Relaxed structures from a DFT study of P on Ga's site at the Ga core of the 90° Shockley partial in GaAs (F-43m)

They can include metastable forms and reference structures, such as a clean host or a free molecule. Learned potentials proposed many of the starting structures, and made any amorphous part.

The defect in the dipole's cell (As288Ga287P, charge +3, net moment 1 μB), relaxed in r2SCAN:
576
Lattice="19.6274 -19.6999 0.0151 21.968 19.6999 -0.0305 0 0 16.0337" pbc="T T T"
Ga 22.696 -15.973 0.023
As 15.674 -13.529 0.01
As 22.616 -13.526 0.007
Ga 17.991 -12.703 0.012
As 10.98 -10.259 0.022
As 17.965 -10.245 0.009
Ga 20.283 -9.427 0.008
As 20.322 -6.971 0.008
As 27.203 -6.993 -0.001
Ga 22.642 -6.154 0.004
Ga 29.507 -6.202 0.019
Ga 8.591 -6.134 0.01
Ga 15.703 -6.141 0.003
As 8.504 -3.659 0.007
As 15.827 -3.682 0.001
As 22.763 -3.695 0.002
As 29.563 -3.746 0.012
Ga 3.811 -2.871 0.011
Ga 18.19 -2.867 0.005
Ga 25.083 -2.866 -0.006
As 3.489 -0.411 0.035
As 18.507 -0.421 0.012
Ga 20.84 0.422 -0.009
Ga 7.909 0.452 0.027
As 35.442 2.825 0.002
As 7.63 2.903 0.003
As 21.138 2.869 -0.002
As 14.362 2.997 -0.004
Ga 23.473 3.706 -0.006
Ga 37.749 3.714 -0.014
Ga 16.651 3.757 0
As 30.599 6.1 0.029
As 16.712 6.188 0.006
As 23.581 6.161 -0.002
Ga 19.01 6.993 -0.003
Ga 25.912 6.97 0
Ga 32.936 6.95 -0.001
As 12.137 9.418 -0.012
As 19.026 9.439 0.002
As 25.947 9.434 -0.003
Ga 14.436 10.21 0.027
Ga 28.271 10.249 0.007
Ga 21.324 10.264 -0.008
As 21.285 12.721 -0.013
As 28.246 12.72 -0.008
Ga 16.692 13.464 -0.011
Ga 23.586 13.541 -0.016
Ga 18.851 16.798 -0.023
Ga 30.584 3.614 0.083
As 14.407 12.646 0.068
Ga 31.875 -3.019 0.216
Ga 13.901 0.615 0.258
As 32.431 -0.628 0.725
Ga 11.643 0.647 1.256
As 34.726 -0.62 1.738
Ga 12.173 -6.059 1.947
As 12.232 -3.564 1.864
As 28.787 -0.478 1.947
Ga 24.323 0.424 1.932
As 10.977 2.948 1.889
As 16.979 -16.815 2.008
Ga 19.276 -15.978 2.014
As 19.166 -13.528 2.01
As 26.049 -13.503 1.996
Ga 14.465 -12.744 2.015
Ga 21.465 -12.701 2.011
As 14.464 -10.261 2.01
As 21.437 -10.253 2.007
As 28.309 -10.251 1.991
Ga 30.62 -9.503 2.003
Ga 9.812 -9.401 2.026
Ga 16.797 -9.431 2.015
Ga 23.741 -9.438 2.005
As 30.608 -7.079 2.008
As 16.839 -6.963 2.02
As 23.771 -6.987 2.004
As 9.825 -6.902 2.011
Ga 19.177 -6.151 2.014
Ga 26.074 -6.176 2
As 5.018 -3.682 2.021
As 19.304 -3.691 2.019
As 26.166 -3.721 1.998
Ga 35.108 -3.038 2.006
Ga 21.644 -2.862 2.004
Ga 28.47 -2.935 2.012
Ga 14.68 -2.816 1.985
As 21.964 -0.414 1.986
Ga 4.622 0.44 2.049
Ga 17.478 0.422 2.046
Ga 39.283 0.435 1.961
As 4.229 2.88 2
As 17.712 2.873 2.007
As 24.634 2.87 1.987
Ga 34.15 3.571 2.007
Ga 20.023 3.701 2.005
Ga 27.008 3.666 1.997
Ga 6.474 3.765 1.978
Ga 13.224 3.841 1.966
As 27.086 6.135 1.999
As 34.098 6.072 1.994
As 20.128 6.154 2.003
As 13.277 6.251 2.003
Ga 29.433 6.936 2.038
Ga 8.702 7.025 1.951
Ga 15.586 6.994 2.011
Ga 22.437 6.985 2.002
As 15.587 9.426 2.026
As 22.472 9.443 1.999
As 29.46 9.426 2.011
Ga 17.878 10.244 2.007
Ga 24.786 10.263 1.999
As 17.837 12.69 2.005
As 24.758 12.727 1.992
Ga 20.122 13.525 1.994
Ga 27.073 13.551 1.998
As 20.012 15.979 1.98
Ga 22.29 16.817 1.975
As 21.984 19.277 1.969
Ga 32.894 -6.301 2.115
Ga 7.333 -2.826 2.055
As 7.01 -0.363 2.147
As 15.168 -0.399 2.077
As 31.706 2.77 2.136
As 32.856 -3.872 2.24
Ga 31.031 0.394 2.453
As 11.65 -0.354 3.615
Ga 11.142 -2.769 3.916
As 38.089 -0.428 3.906
Ga 27.641 0.401 3.902
Ga 35.696 0.415 3.873
Ga 9.882 3.826 3.917
As 9.854 6.245 3.943
As 20.435 -16.819 4.014
Ga 22.714 -15.976 4.016
As 15.673 -13.541 4.013
As 22.613 -13.533 4.013
Ga 17.992 -12.713 4.012
Ga 24.901 -12.713 4.011
As 10.977 -10.263 4.025
As 17.969 -10.256 4.012
As 24.867 -10.274 4.01
Ga 27.16 -9.471 3.999
Ga 13.299 -9.392 4.004
Ga 20.286 -9.435 4.012
As 20.326 -6.981 4.011
As 27.159 -7.043 4.006
As 13.321 -6.899 3.983
Ga 29.469 -6.333 4.011
Ga 22.643 -6.161 4.009
Ga 15.68 -6.113 4.021
Ga 8.663 -6.036 4.024
As 29.46 -3.92 4.001
As 36.243 -3.767 4.03
As 22.76 -3.705 4.005
As 15.775 -3.645 4.031
As 8.68 -3.521 4.023
Ga 3.785 -2.889 4.014
Ga 25.075 -2.88 3.999
Ga 18.161 -2.85 4.019
As 3.457 -0.429 4.007
As 25.34 -0.426 3.974
Ga 1.128 0.43 3.99
Ga 20.868 0.421 4.022
As 28.146 2.825 4.024
As 14.281 2.887 3.957
As 21.152 2.87 4.004
As 35.415 2.857 3.993
As 7.6 3.003 3.992
Ga 16.591 3.695 4.005
Ga 23.487 3.701 3.996
Ga 37.748 3.702 3.974
As 16.684 6.145 4.014
As 23.594 6.162 4
Ga 32.935 6.94 4.006
Ga 12.148 7.031 4.005
Ga 18.988 6.965 4.007
Ga 25.924 6.98 4.001
As 19.015 9.416 4.007
As 12.134 9.451 4.011
As 25.966 9.451 3.999
Ga 14.446 10.2 4.039
Ga 21.312 10.25 4.004
Ga 28.296 10.284 4.008
As 21.274 12.706 3.998
As 28.299 12.772 3.996
Ga 16.694 13.484 4.018
Ga 23.574 13.527 3.994
As 23.459 15.984 3.983
Ga 18.857 16.819 3.977
As 18.511 -0.407 4.077
Ga 14.003 0.433 4.053
Ga 30.566 3.607 4.131
As 30.593 6.095 4.071
As 14.427 12.626 4.079
Ga 31.669 -3.045 4.243
Ga 8.015 0.613 4.225
As 31.15 -0.641 4.771
Ga 10.387 0.633 5.442
As 28.847 -0.627 5.762
As 34.778 -0.482 5.92
Ga 39.251 0.425 5.923
As 10.948 2.963 5.916
As 16.955 -16.822 6.012
Ga 19.26 -15.987 6.013
As 19.156 -13.535 6.02
As 26.052 -13.504 6.024
Ga 14.502 -12.701 6.016
Ga 21.458 -12.711 6.017
As 21.428 -10.261 6.019
As 28.312 -10.252 6.001
As 14.481 -10.232 6.004
Ga 23.733 -9.451 6.017
Ga 30.615 -9.476 6.03
Ga 9.813 -9.405 6.03
Ga 16.812 -9.422 6.013
As 30.606 -7.051 6.039
As 16.852 -6.962 6.009
As 23.758 -7.002 6.018
As 9.824 -6.906 6.029
Ga 26.06 -6.205 6.013
Ga 12.17 -6.063 6.005
Ga 19.186 -6.15 6.013
As 26.126 -3.761 6.012
As 5.004 -3.705 6.011
As 19.314 -3.695 6.01
As 12.223 -3.566 5.993
Ga 28.425 -3.031 5.987
Ga 7.316 -2.853 6.012
Ga 21.653 -2.867 6.01
Ga 35.082 -2.945 6.015
As 21.975 -0.42 6.02
Ga 4.501 0.446 6.016
Ga 24.299 0.435 5.998
As 4.233 2.892 6.002
As 17.695 2.868 6.013
As 24.616 2.879 6.009
Ga 13.261 3.739 5.979
Ga 20.019 3.691 6.005
Ga 26.974 3.694 6.001
Ga 34.231 3.689 6.035
Ga 6.492 3.764 6.019
As 20.125 6.148 6.01
As 13.263 6.178 5.995
As 27.075 6.155 6.013
As 34.151 6.151 6.008
Ga 8.711 7.018 5.961
Ga 15.567 6.971 6.02
Ga 22.438 6.975 6.004
Ga 29.417 6.964 6.048
As 15.58 9.408 6.04
As 22.471 9.434 6.006
As 29.454 9.444 6.021
Ga 17.876 10.225 6.012
Ga 24.785 10.251 6.003
As 17.844 12.669 6.01
As 24.753 12.715 5.997
Ga 20.122 13.529 6
Ga 27.067 13.532 5.994
As 20.011 15.988 5.987
Ga 22.292 16.824 5.986
As 21.986 19.285 5.957
Ga 32.903 -6.289 6.092
Ga 14.639 -2.785 6.052
As 6.807 -0.419 6.121
Ga 17.316 0.427 6.066
As 31.906 2.822 6.15
As 32.87 -3.857 6.172
As 14.905 -0.331 6.184
Ga 32.55 0.44 6.457
As 10.182 -0.418 7.692
Ga 10.836 -2.82 7.918
As 25.501 -0.424 7.939
Ga 27.896 0.414 7.897
Ga 35.927 0.391 7.875
Ga 9.88 3.814 7.935
As 20.422 -16.82 8.019
Ga 22.698 -15.974 8.006
As 15.674 -13.529 8.024
As 22.617 -13.528 8.021
Ga 17.991 -12.703 8.024
Ga 24.907 -12.699 8.025
As 10.98 -10.258 8.035
As 24.884 -10.255 8.025
As 17.965 -10.245 8.023
Ga 13.311 -9.42 8.013
Ga 20.283 -9.427 8.021
Ga 27.182 -9.438 8.007
As 20.322 -6.971 8.023
As 27.202 -6.994 8.018
As 13.352 -6.943 7.988
Ga 22.642 -6.154 8.02
Ga 29.507 -6.203 8.037
Ga 8.594 -6.137 8.039
Ga 15.702 -6.141 8.016
As 36.231 -3.795 8.003
As 8.512 -3.663 8.04
As 15.828 -3.683 8.007
As 22.763 -3.695 8.018
As 29.563 -3.747 8.03
Ga 3.818 -2.872 8.022
Ga 18.19 -2.866 8.017
Ga 25.083 -2.866 8.011
As 18.509 -0.421 8.021
As 38.226 -0.438 7.956
Ga 1.116 0.429 8.02
Ga 20.841 0.422 8.002
As 35.442 2.825 8.017
As 7.644 2.896 7.999
As 21.138 2.869 8.014
As 28.183 2.853 7.982
As 14.369 3.002 8.012
Ga 23.472 3.706 8.011
Ga 37.749 3.715 8
Ga 16.656 3.76 8.019
As 30.599 6.101 8.046
As 9.846 6.231 7.962
As 16.715 6.191 8.024
As 23.581 6.161 8.014
Ga 12.15 6.999 7.995
Ga 19.012 6.995 8.016
Ga 25.912 6.971 8.018
Ga 32.935 6.95 8.014
As 12.138 9.421 8.005
As 19.028 9.44 8.02
As 25.947 9.435 8.014
Ga 14.437 10.212 8.044
Ga 28.272 10.249 8.026
Ga 21.326 10.266 8.01
As 21.286 12.722 8.006
As 28.247 12.721 8.009
Ga 16.692 13.465 8.007
Ga 23.588 13.543 8.002
As 23.482 16.003 7.993
Ga 18.851 16.798 7.993
As 3.493 -0.412 8.065
Ga 7.938 0.449 8.115
Ga 30.584 3.614 8.1
As 14.407 12.648 8.086
Ga 31.874 -3.019 8.232
Ga 13.91 0.622 8.278
As 32.431 -0.628 8.74
Ga 11.66 0.636 9.297
As 34.726 -0.62 9.753
As 12.253 -3.579 9.873
Ga 24.322 0.425 9.949
As 10.99 2.942 9.895
As 16.976 -16.814 10.022
Ga 19.272 -15.973 10.025
As 19.161 -13.525 10.025
As 26.056 -13.538 10.03
Ga 14.465 -12.745 10.03
Ga 21.459 -12.698 10.019
As 14.464 -10.262 10.024
As 28.305 -10.26 10.009
As 21.434 -10.25 10.022
Ga 30.617 -9.508 10.02
Ga 9.817 -9.409 10.044
Ga 16.797 -9.431 10.029
Ga 23.739 -9.435 10.023
As 30.606 -7.084 10.027
As 16.839 -6.963 10.034
As 23.769 -6.985 10.023
As 9.835 -6.913 10.029
Ga 19.176 -6.15 10.028
Ga 26.073 -6.175 10.018
Ga 12.184 -6.07 9.964
As 5.035 -3.653 10.043
As 19.303 -3.691 10.033
As 26.165 -3.72 10.015
Ga 35.106 -3.039 10.023
Ga 21.643 -2.861 10.019
Ga 28.469 -2.936 10.029
Ga 14.697 -2.818 9.997
As 28.787 -0.479 9.965
As 21.963 -0.412 10.001
Ga 39.268 0.435 9.974
As 4.197 2.901 10.016
As 17.717 2.871 10.025
As 24.634 2.871 10.004
Ga 34.15 3.57 10.023
Ga 6.459 3.719 9.954
Ga 20.026 3.702 10.023
Ga 27.008 3.665 10.014
Ga 13.235 3.842 9.985
As 27.086 6.135 10.016
As 34.098 6.071 10.009
As 20.131 6.156 10.021
As 13.277 6.251 10.018
Ga 8.702 7.016 9.961
Ga 15.587 6.995 10.029
Ga 22.441 6.989 10.019
As 15.586 9.425 10.043
As 22.477 9.449 10.017
As 29.462 9.425 10.03
Ga 17.878 10.244 10.025
Ga 24.792 10.271 10.016
As 17.836 12.69 10.023
As 24.768 12.739 10.01
Ga 20.121 13.524 10.011
Ga 27.087 13.565 10.014
As 20.008 15.978 9.997
Ga 22.285 16.817 9.992
As 21.964 19.275 9.979
Ga 32.892 -6.304 10.132
Ga 7.376 -2.846 10.116
As 15.186 -0.403 10.089
Ga 17.489 0.418 10.059
Ga 4.555 0.476 10.1
Ga 29.434 6.934 10.056
As 31.706 2.769 10.153
As 32.855 -3.874 10.257
As 6.989 -0.324 10.283
Ga 31.032 0.393 10.469
As 11.696 -0.372 11.625
Ga 11.202 -2.778 11.931
As 38.08 -0.429 11.922
Ga 27.64 0.401 11.919
Ga 35.69 0.414 11.89
Ga 9.896 3.79 11.911
As 20.42 -16.814 12.031
Ga 22.69 -15.952 12.034
As 15.671 -13.54 12.03
As 22.602 -13.517 12.029
Ga 17.989 -12.711 12.029
Ga 24.895 -12.718 12.025
As 10.981 -10.269 12.042
As 17.967 -10.254 12.029
As 24.866 -10.278 12.025
Ga 27.158 -9.474 12.015
Ga 13.303 -9.398 12.022
Ga 20.284 -9.434 12.028
As 20.325 -6.979 12.028
As 27.158 -7.045 12.023
As 13.328 -6.906 12.001
Ga 29.468 -6.335 12.029
Ga 22.64 -6.157 12.025
Ga 8.676 -6.059 12.043
Ga 15.685 -6.115 12.038
As 29.459 -3.922 12.018
As 36.238 -3.771 12.046
As 22.758 -3.702 12.021
As 15.782 -3.647 12.048
As 8.733 -3.535 12.047
Ga 3.778 -2.885 12.033
Ga 18.166 -2.851 12.036
Ga 25.073 -2.878 12.016
As 3.397 -0.43 12.025
As 25.339 -0.425 11.991
Ga 1.083 0.435 12.004
Ga 20.87 0.422 12.04
As 28.146 2.824 12.041
As 7.583 2.945 12.036
As 14.286 2.875 11.971
As 21.154 2.871 12.022
As 35.413 2.856 12.009
Ga 16.593 3.691 12.022
Ga 23.488 3.702 12.013
Ga 37.747 3.703 11.991
As 16.684 6.142 12.03
As 9.831 6.215 11.958
As 23.596 6.164 12.017
Ga 32.937 6.935 12.023
Ga 12.136 7.008 12.02
Ga 18.988 6.964 12.024
Ga 25.926 6.982 12.018
As 12.124 9.433 12.028
As 19.015 9.415 12.024
As 25.969 9.455 12.016
Ga 21.314 10.25 12.021
Ga 28.299 10.285 12.025
As 21.275 12.706 12.015
As 28.305 12.778 12.014
Ga 16.689 13.478 12.034
Ga 23.575 13.528 12.011
As 23.455 15.985 11.999
Ga 18.851 16.817 11.994
As 18.515 -0.408 12.095
Ga 14.027 0.414 12.068
Ga 30.567 3.605 12.148
As 30.594 6.092 12.088
Ga 14.438 10.19 12.055
As 14.422 12.618 12.095
Ga 31.668 -3.046 12.26
P 8.014 0.637 12.265
As 31.151 -0.642 12.788
Ga 10.474 0.62 13.435
As 28.847 -0.626 13.778
As 34.779 -0.483 13.94
Ga 39.237 0.424 13.942
As 10.926 2.96 13.931
As 16.951 -16.822 14.031
Ga 19.255 -15.984 14.036
As 19.151 -13.533 14.038
As 26.05 -13.518 14.028
Ga 14.503 -12.702 14.035
Ga 21.451 -12.706 14.041
As 21.426 -10.258 14.036
As 28.309 -10.26 14.016
As 14.482 -10.234 14.024
Ga 30.612 -9.482 14.047
Ga 9.816 -9.414 14.047
Ga 16.812 -9.422 14.033
Ga 23.73 -9.446 14.029
As 16.853 -6.962 14.029
As 23.756 -6.998 14.031
As 9.832 -6.917 14.049
Ga 26.059 -6.204 14.029
Ga 12.178 -6.073 14.023
Ga 19.187 -6.15 14.032
As 26.126 -3.76 14.028
As 5.016 -3.675 14.026
As 19.314 -3.695 14.03
As 12.24 -3.577 14.018
Ga 28.425 -3.031 14.003
Ga 21.652 -2.866 14.029
Ga 35.08 -2.946 14.033
Ga 7.343 -2.849 13.988
As 21.974 -0.419 14.039
As 6.767 -0.346 13.996
Ga 24.298 0.436 14.017
Ga 4.431 0.477 14.009
As 4.198 2.914 14.022
As 17.698 2.867 14.03
As 24.617 2.88 14.026
Ga 13.263 3.723 13.988
Ga 20.02 3.691 14.023
Ga 26.974 3.694 14.018
As 20.127 6.149 14.026
As 34.152 6.15 14.027
As 13.254 6.164 14.012
As 27.075 6.155 14.029
Ga 8.708 7.009 13.981
Ga 15.562 6.962 14.035
Ga 22.44 6.978 14.021
As 22.475 9.439 14.022
As 29.455 9.442 14.037
Ga 17.873 10.22 14.027
Ga 24.791 10.259 14.02
As 17.841 12.665 14.025
As 24.762 12.726 14.013
Ga 20.118 13.526 14.016
Ga 27.079 13.548 14.013
As 20.006 15.985 14.002
Ga 22.284 16.824 14.002
As 21.966 19.284 13.977
As 30.604 -7.056 14.055
Ga 32.901 -6.292 14.109
Ga 14.653 -2.787 14.073
Ga 17.324 0.426 14.087
Ga 6.461 3.748 14.085
Ga 34.232 3.687 14.053
Ga 29.418 6.963 14.064
As 15.575 9.4 14.056
As 32.869 -3.859 14.189
As 14.918 -0.335 14.205
As 31.907 2.821 14.167
Ga 32.551 0.439 14.475
As 10.161 -0.417 15.648
Ga 10.829 -2.824 15.923
Ga 27.896 0.415 15.913
Ga 35.928 0.391 15.897
As 20.422 -16.821 16.039
Ga 24.903 -12.691 16.033
As 24.883 -10.248 16.03
Ga 13.311 -9.42 16.033
Ga 27.183 -9.437 16.023
As 13.353 -6.942 16.012
As 36.231 -3.796 16.02
As 25.501 -0.424 15.956
As 38.227 -0.438 15.98
Ga 1.117 0.426 16.03
As 28.183 2.853 15.999
Ga 9.865 3.812 15.964
As 9.844 6.229 15.982
Ga 12.149 6.995 16.014
As 23.478 16.001 16.004
